| compound | space group | system | theory | remark | surface formation energy [J/m^2] |
|---|---|---|---|---|---|
| cubic ZrOS | - | (1 1 1) facet | DFT-r2SCAN | - | 0.86 |
| La3MoO6 | #148 | (11-20) facet | r2SCAN+U | may be polar | 1.14 |
| ScZr2Sb | #131 | (1 0 0) facet | DFT-PBEsol | - | 1.51 |
| NiBi3 | #62 | (0 0 1) facet, no spin | r2SCAN+rVV10 | - | 0.31 |